Q: What does HSE06 give for orthorhombic CrMnAs2 [Pmn21] (remark: doubtful: it relaxed to a cell whose proportions differ from the given one's by over 8%)?
A: The ΔHf is -0.4 eV/atom.

Task: estimate the HSE06 result for triclinic ScSeTe [P-1].
Answer: ΔHf -1.3 eV/atom

Q: What does HSE06 give for rhombohedral MgScInSiO6 [R3]?
A: The ΔHf is -2.7 eV/atom.

Task: estimate the rVV10 result for monoclinic HfPoSe4 [P2/m].
Answer: ΔHf -0.7 eV/atom

Q: What does revTPSS give for orthorhombic Sr2Cr2O5 [Pmmm] (ferromagnetic configuration) (remark: doubtful: it includes the strain energy of another functional's geometry)?
A: The ΔHf is -2.3 eV/atom.

Task: estimate the r²SCAN result for K2LiAgPbO4 [Cm].
Answer: ΔHf -1.2 eV/atom

Q: What does RPA@r²SCAN give for rhombohedral AgTePSe [R3m]?
A: The ΔHf is 0.2 eV/atom.

Q: What does SevenNet-0 (machine-learned potential) give for Rh2HgGa [P42/mmc]?
A: The ΔHf is -0.2 eV/atom.

Task: estimate the HSE06 result for orthorhombic WMoO5 [Pmma] (remark: doubtful: it includes the strain energy of another functional's geometry).
Answer: ΔHf -1.8 eV/atom

Task: estimate the WC result for tetragonal W2PdPtNi2 [P4mm] (remark: doubtful: it includes the strain energy of another functional's geometry).
Answer: ΔHf 0.0 eV/atom

Task: estimate the GGA-PBEsol result for rhombohedral Ca3Cu7MgZn [R-3m] (R-3m ordering, 100% unlike pairs).
Answer: ΔHf -0.1 eV/atom

Task: estimate the PET-OMat-S (machine-learned potential) result for CoPd3Ge2 [P3m1].
Answer: ΔHf -0.3 eV/atom

Q: What does r²SCAN+rVV10 give for orthorhombic Hg2Cd3Se4Te [Imm2] (remark: doubtful: it includes the strain energy of another functional's geometry)?
A: The ΔHf is -0.5 eV/atom.

Q: What does r²SCAN give for rhombohedral tripotassium hexafluoroaluminate (K3AlF6) [R-3]?
A: The ΔHf is -3.5 eV/atom.
As measured, K3AlF6 (I41/a) has a formation enthalpy of -3326.3 kJ/mol (298 K).

Q: What does rSCAN give for tetragonal SrCo4P3 [P4/mmm] (remark: doubtful: it includes the strain energy of another functional's geometry)?
A: The ΔHf is -0.7 eV/atom.

Q: What does MACE-MPA-0 (machine-learned potential) give for Hf9Co11 [I4/m]?
A: The ΔHf is -0.4 eV/atom.

Task: estimate the SCAN result for rhombohedral GaAl4PAs4 [R3m].
Answer: ΔHf -0.6 eV/atom

Task: estimate the GGA-PBEsol result for rhombohedral NaAg2ScCl6 [R3].
Answer: ΔHf -1.4 eV/atom

Q: What does GGA-PBEsol give for trigonal HgZn2S2Te [P3m1]?
A: The ΔHf is -0.4 eV/atom.

Task: estimate the r²SCAN result for tetragonal MgHf4Co5 [P4/mmm].
Answer: ΔHf -0.2 eV/atom

Task: estimate the r²SCAN+rVV10 result for monoclinic BaSrTl4Te4 [P2/m].
Answer: ΔHf -1.0 eV/atom

Task: estimate the r²SCAN result for MgZr2Pt4Zn [R-3m].
Answer: ΔHf -1.0 eV/atom

Task: estimate the PBEsol+D3(BJ)-ATM result for SrGeF6 [Fm-3m].
Answer: ΔHf -3.1 eV/atom

Task: estimate the r²SCAN result for tetragonal Ni2CoAl4 [P4/mmm].
Answer: ΔHf -0.6 eV/atom

Q: What does PBEsol+D3 give for monoclinic C28Cl14O6 [P21/c] (remark: doubtful: it includes the strain energy of another functional's geometry)?
A: The ΔHf is -0.2 eV/atom.

Q: What does r²SCAN give for orthorhombic Cr3BP [Cmcm] (remark: doubtful: it includes the strain energy of another functional's geometry)?
A: The ΔHf is 0.0 eV/atom.

Q: What does HSE06 give for trigonal BaHfN2O8 [P-3m1] (remark: doubtful: it includes the strain energy of another functional's geometry)?
A: The ΔHf is -1.4 eV/atom.

Q: What does HSE06 give for tetragonal Sc2TiAs3 [I4/mmm] (remark: doubtful: it includes the strain energy of another functional's geometry)?
A: The ΔHf is -1.4 eV/atom.

Task: estimate the LDA result for trigonal Ca3TiAl2O9 [P-3m1] (remark: doubtful: it includes the strain energy of another functional's geometry).
Answer: ΔHf -3.2 eV/atom

Task: estimate the SevenNet-0 (machine-learned potential) result for tetragonal Sc4BiSe3 [I4/mmm].
Answer: ΔHf -1.4 eV/atom

Q: What does GGA-PBEsol give for monoclinic In2Ga3Sb5 [Cm]?
A: The ΔHf is -0.1 eV/atom.

Q: What does MACE-MPA-0 (machine-learned potential) give for orthorhombic TaRu6Al5 [Cmmm]?
A: The ΔHf is -0.7 eV/atom.